With revPBE, we obtain for MgNi4Si in P-6m2, hexagonal (at a pressure of 10 GPa) a density of states N(E) averaged over approximately E_F ± 0.2 eV of 0.623 states/eV per atom. With PBE+U, we obtain for Cr2Cu3Li8O10 in P1, triclinic a formation energy of -1.8 eV per atom. With PBE, we obtain for AlNbO4 in P21/c, monoclinic (at a pressure of 3 GPa) a calculated energy gap of 1.7 eV. With PET-OMat-S (machine-learned potential), we obtain for Ga8P3As5 in Amm2 an average volume per atom of 23 A^3/atom. Calculations on BaF6Te in Fdd2, orthorhombic (+2% uniaxial strain parallel to [010]) with optB88-vdW yield a calculated energy gap of 5.2 eV. Calculations on CuO in P42/mmc, tetragonal (-1.5% equibiaxial strain in (001)) with PBE (remark: doubtful) yield a mean in-plane stress σ_∥ (positive = tensile) of -3.137 GPa. With PET-OMat-S (machine-learned potential), we obtain for NiSi3Ti2V2 in Pm, monoclinic a lowest optical phonon frequency at Γ (imaginary shown as negative) of 121.6 cm⁻¹. Calculations on AlAs2B3N6 in P3m1, trigonal (at a pressure of 1 GPa) with GFN1-xTB (tight binding) yield an average volume per atom of 10 A^3/atom. Calculations on TaW7 in Cmmm, orthorhombic with MACE-MPA-0 (machine-learned potential) yield an average volume per atom of 16 A^3/atom. With PBE, we obtain for VCuO4 in Imma (+2% uniaxial strain along [001]) an energy difference ΔE with respect to the unstrained lattice of -0.027 meV/atom and a tension-positive uniaxial stress of 0.402 GPa. Calculations on HfGeSi4O12 in C2 (at 3 GPa) with HSE06 yield a calculated energy gap of 6.7 eV. With PBEsol, we obtain for Cd2O6SiTi in Fm-3m, cubic an average volume per atom of 10 A^3/atom. With PBEsol, we obtain for Ga5P2As2Sb in Cm (-4.5% biaxial strain in the (001) plane) a lattice parameter a of 12.67 angstrom, a b-axis lattice constant of 3.822 angstrom, a unit-cell parameter c of 9.857 angstrom, a crystallographic density D_x of 5.309 g/cm³, a mean NN distance of 2.358 angstrom and a shortest As–neighbor distance in the first coordination shell of 2.398 angstrom. Calculations on Fe2NaO3 in P-3m1, trigonal with r2SCAN (remark: not the ground state) yield a magnetic moment of 1.5 μB/atom. Calculations on V5B2Si in I4/mcm (-1.6% biaxial strain in the (100) plane) with PET-OMat-S (machine-learned potential) yield an energy difference ΔE with respect to the unstrained lattice of 9.166 meV/atom and a mean in-plane stress σ_∥ (positive = tensile) of -8.359 GPa. Calculations on CuGeH12N2O6 in P-1, triclinic (same cell size and shape as H12CuSnN2O6) with r2SCAN yield a magnetic moment of 0.0 μB/atom. With r²SCAN+rVV10, we obtain for Ga2I2OTe in Pmm2, orthorhombic a formation energy of -0.7 eV per atom. Calculations on OV in R-3m, rhombohedral (+1% uniaxial strain parallel to [0001]) with PBEsol+U yield a maximum atom-resolved spin moment of 2.539 μ_B. Calculations on a nanosheet of S2W (-0.5% in-plane biaxial strain) with GLLB-SC yield a calculated smallest direct gap of 2.699 eV. With HSEsol, we obtain for Hf2VN3 in Immm (no spin) a calculated energy gap of 0.0 eV. Calculations on GaIn3P4 in P-43m, cubic with LDA yield a crystallographic density D_x of 4.767 g/cm³, a mean NN distance of 2.424 angstrom, a lattice parameter a of 5.723 angstrom and an average nearest-neighbor distance at the 4-coordinate P site of 2.480 angstrom. Calculations on MnFe3Ni4 in I4/mmm (+0.5% uniaxial strain along [001]) with PBE yield a lattice parameter a of 5.070 angstrom, a unit-cell parameter c of 7.145 angstrom, a crystallographic density D_x of 8.269 g/cm³, a mean NN distance of 2.531 angstrom, a shortest Mn–neighbor distance in the first coordination shell of 2.531 angstrom and a maximum first-shell bond length around manganese of 2.535 angstrom. Calculations on TiSiO4 in I41md with PBEsol yield a m_e* of 1.88 mₑ. Calculations on As2Ga3P in P3m1, trigonal with LDA yield a bulk modulus of 78 GPa.